According to r2SCAN+rVV10, tetragonal La2InSb4 in P-4m2, tetragonal has a mean atomic volume of 31 A^3/atom. At the DFT (r2SCAN) level, orthorhombic Ag4Au3In in Immm, orthorhombic shows a mean atomic volume of 18 A^3/atom. At the DFT (r2SCAN) level, Hf2Zn2Ga in Cmmm shows a mean atomic volume of 17 A^3/atom. According to DFT (r2SCAN), Ca3PdZn8 in R-3m has a mean atomic volume of 18 A^3/atom.